Simulation summary

We ran r²SCAN+D4 on trigonal Ge2TeO6 (No. 157) and found that its mean atomic volume is 10.9 A^3/atom.

We ran DFT-r2SCAN on tetragonal Co8Ni8Ga16H (No. 107) (NSP calculation) and found that its calculated bandgap is 0.00 eV.

We ran DFT-r2SCAN on trigonal FeNi2Si3 (No. 164) and found that its E_f is -0.23 eV atom⁻¹.

We ran DFT-r2SCAN on a neutral vacant Fe site (VFe) in orthorhombic FeCo2Pd3 (No. 65) and found that its net magnetic moment of the vacancy supercell relative to the pristine supercell is -2.89 Bohr magnetons.

When SrNdGaO4 (Pnma) is calculated with DFT-r2SCAN, the shear modulus G is 48 GPa and the Young modulus is 126 GPa.

We ran r²SCAN+rVV10 on monoclinic TiNb12Se25 (No. 6) and found that its E_f is -1.00 eV atom⁻¹.

When orthorhombic Th3ZrNi4 (No. 25) is calculated with DFT-r2SCAN, the mean atomic volume is 20.1 A^3/atom.

When tetragonal Mn2Co3IrSi2 (No. 115) is calculated with DFT-r2SCAN, the mean atomic volume is 11.6 A^3/atom.

When rhombohedral Sc7C2O6 (No. 166) is calculated with DFT-r2SCAN, the shear modulus G is 95 GPa and the Young modulus is 240 GPa.

We ran HSE06, as a correction to r²SCAN+rVV10 on the (010) surface of Li2CdSiSe4 (Pmn21) (against: water) and found that its E_vac − E_VBM (HSE06) is 6.31 eV and its electron affinity (EA) from the HSE06 hybrid functional is 3.13 eV.

When MoReSi4 (Cmmm) is calculated with a learned potential, on a structure that the potential relaxed and DFT didn't, the volume of the MLFF-optimized structure without DFT optimization is 13.14 A^3/atom, the MLIP formation energy (MLIP-relaxed structure, no DFT relaxation) is -0.328 eV atom⁻¹ and the ML-potential decomposition energy (negative if stable, structure relaxed by the potential and not by DFT) is 79 meV/atom.

When monoclinic LuBiO4(11-1) (No. 13) is calculated with DFT-r2SCAN, the E_surf is 0.96 J/m^2.